Crystal & Symmetry & Case & Theory & Onset of strong absorption (10 per μm) [eV] & Reflectance at 589 nm [%] & Refractive index at 589 nm & Extinction coefficient at 589 nm & Refractive index at 193 nm & Extinction coefficient at 193 nm \\
\hline
Hg2 Pb1 Se6 Zn3 & Pmm2 & fixed CdHg2Zn3Se6 cell & HSE06 & 2.473 & 25.25 & 3.001 & 0.225 & 2.322 & 1.666 \\
B3 N2 P1 & Fmm2 & - & BEEF-vdW & 2.342 & 28.80 & 3.317 & 0.026 & 1.716 & 0.768 \\
F3 Tl1 Yb1 & Pm-3m & - & HLE17 & 5.998 & 5.825 & 1.636 & 0.000 & 2.194 & 0.339 \\
Al4 In2 P1 Sb5 & P3m1 & - & HSE06 & 2.526 & 33.78 & 3.764 & 0.205 & 1.009 & 2.474 \\